Calculated properties

Crystal & Space group & System & Theory & Remark & Formation energy [eV] \\
\hline
Al$_{6}$CuPt$_{2}$ & Immm & neutral Pt$_{\mathrm{Cu}}$ center, 36-atom cell, from the pure elements & DFT (PBEsol) & - & -2.08 \\
MgO$_{7}$Zn$_{6}$ & Imm2 & neutral Va$_{\mathrm{O}}$ center (site 3 of 4), 28-atom cell, from the pure elements & SevenNet-0 (machine-learned potential) & - & 4.56 \\
In$_{2}$Ir$_{3}$Zr$_{2}$ & R-3m & neutral Va$_{\mathrm{Zr}}$ center, 28-atom cell, from the pure elements & r²SCAN+D3(BJ)-ATM & - & 4.37 \\
AgPd$_{5}$Y$_{2}$ & I4/mmm & neutral Y$_{\mathrm{Pd}}$ center (next to 8 Pd and 4 Y), 32-atom cell, from the pure elements & hybrid DFT (HSE06) & doubtful: it includes the strain energy of another functional's geometry & 2.01 \\
ordered CdS$_{0.75}$Te$_{0.25}$ & Pm & neutral Va$_{\mathrm{Cd}}$ center (site 2 of 4), 32-atom cell, from the pure elements & r²SCAN+rVV10 & doubtful: it includes the strain energy of another functional's geometry & 4.02 \\
InN$_{6}$Sc$_{2}$Y$_{3}$ & P4mm & neutral Y$_{\mathrm{In}}$ center, 48-atom cell, from the pure elements & MS1 & doubtful: it includes the strain energy of another functional's geometry & -4.16 \\
Co$_{7}$Fe$_{8}$Ni & I4/mmm & neutral Va$_{\mathrm{Co}}$ center (site 2 of 4), 32-atom cell, from the pure elements & MACE-MPA-0 (machine-learned potential) & - & 1.69 \\
HfN$_{4}$ScZr$_{2}$ & P2/m & neutral Hf$_{\mathrm{Sc}}$ center, 32-atom cell, from the pure elements & DFT (PBEsol) & - & 0.56 \\
Sr3PdGa3 & P-1 & neutral Sr vacancy (next to 5 Ga and 3 Pd), 28-atom cell, from the pure elements & hybrid DFT (HSE06) & doubtful: it includes the strain energy of another functional's geometry & 2.06 \\
Ac2MnO2Se2 & P-1 & neutral Se vacancy, 28-atom cell, from the pure elements & r²SCAN+rVV10 & doubtful: it includes the strain energy of another functional's geometry & 4.74 \\
F$_{6}$ScW & Fm-3m & neutral Li$_{\mathrm{i}}$ center, 32-atom cell, from the pure elements & mBEEF & doubtful: it includes the strain energy of another functional's geometry & 0.64 \\
CrCoAl5 & P4/mmm & neutral Al vacancy (12-fold site), 28-atom cell, from the pure elements & SevenNet-0 (machine-learned potential) & - & 0.86 \\
Ag$_{3}$Mg$_{4}$ & R-3 & neutral Va$_{\mathrm{Mg}}$ center (next to 6 Ag and 8 Mg), 28-atom cell, Ag-rich & LAK & doubtful: it includes the strain energy of another functional's geometry & 0.13 \\
Ba$_{3}$Si$_{4}$Zn$_{4}$ & Immm & neutral Va$_{\mathrm{Zn}}$ center (3-fold site), 33-atom cell, from the pure elements & DFT (PBEsol) & - & 1.26 \\
RuSb$_{3}$Zr$_{5}$ & P6$_{3}$/mcm & neutral Va$_{\mathrm{Sb}}$ center, 36-atom cell, from the pure elements & optB88-vdW & doubtful: it includes the strain energy of another functional's geometry & 2.68 \\
Al$_{3}$Ir$_{2}$ & P-3m1 & neutral Al$_{\mathrm{i}}$ center, 45-atom cell, Al-rich & DFT (r2SCAN) & doubtful & -1.12 \\
GaNi$_{8}$Y$_{3}$ & Cm & neutral Va$_{\mathrm{Y}}$ center (next to 3 Ga, 12 Ni and 1 Y), 36-atom cell, from the pure elements & MACE-MPA-0 (machine-learned potential) & - & 1.61 \\
Hf4N5 & I4/m & neutral N vacancy (4-fold site), 36-atom cell, N-rich & DFT (r2SCAN) & doubtful & 3.82 \\
Hf3TiN2 & Amm2 & neutral Hf vacancy (site 1 of 2), 24-atom cell, from the pure elements & MS1 & doubtful: it includes the strain energy of another functional's geometry & 3.46 \\
MoV & Fd-3m & neutral Va$_{\mathrm{V}}$ center, 32-atom cell, V-rich & hybrid DFT (HSE06) & doubtful: it includes the strain energy of another functional's geometry & 3.71 \\
GaIn$_{6}$Sb$_{7}$ & P1 & neutral Ga$_{\mathrm{i}}$ center, 28-atom cell, from the pure elements & PET-MAD-S 1.6 (machine-learned potential) & - & 1.40 \\
BGaLaNi$_{3}$ & P-31m & neutral Va$_{\mathrm{La}}$ center (next to 6 B, 2 La and 12 Ni), 36-atom cell, from the pure elements & hybrid DFT (HSE06) & doubtful: it includes the strain energy of another functional's geometry & 0.60 \\
H$_{5}$K$_{3}$Mn & I4/mcm & neutral Va$_{\mathrm{K}}$ center (10-fold site), 36-atom cell, from the pure elements & DFT (LDA) & not the ground state; doubtful: it includes the strain energy of another functional's geometry & 2.03 \\
CsMnTe$_{2}$ & P-1 & neutral Va$_{\mathrm{Te}}$ center (3-fold site), 32-atom cell, from the pure elements & DFT (r2SCAN) & - & 0.99 \\
CsCuS & Cmcm & neutral Va$_{\mathrm{Cu}}$ center, 36-atom cell, from the pure elements & r²SCAN+D4 & - & 1.03 \\
Mg9LaY2 & C2/m & neutral Mg-on-Y antisite, 36-atom cell, from the pure elements & hybrid DFT (HSE06) & doubtful: it includes the strain energy of another functional's geometry & 0.40 \\
Ag$_{2}$Mg$_{3}$Sr & P6/mmm & neutral N$_{\mathrm{i}}$ center, 36-atom cell, from the pure elements & DFT (PBEsol) & - & -0.80 \\
ordered GaAs$_{0.25}$Sb$_{0.75}$ & Cm & neutral Sb$_{\mathrm{i}}$ center, 32-atom cell, from the pure elements & DFT (PBEsol) & doubtful & 2.68 \\
AlBNP & R3m & neutral O$_{\mathrm{i}}$ center, 64-atom cell, from the pure elements & MACE-MPA-0+D3(BJ) (machine-learned potential) & - & -2.16 \\
RhScZn$_{4}$ & F-43m & neutral Va$_{\mathrm{Rh}}$ center, 24-atom cell, from the pure elements & optB86b-vdW & doubtful: it includes the strain energy of another functional's geometry & 3.48 \\
SrNbO3 & I4/mcm & neutral Sr vacancy, 40-atom cell, from the pure elements & TM & doubtful: it includes the strain energy of another functional's geometry & 2.30 \\
HfS$_{4}$Sn & P-3m1 & neutral Va$_{\mathrm{S}}$ center (site 2 of 4), 36-atom cell, from the pure elements & vdW-DF2 & doubtful: it includes the strain energy of another functional's geometry & 4.12 \\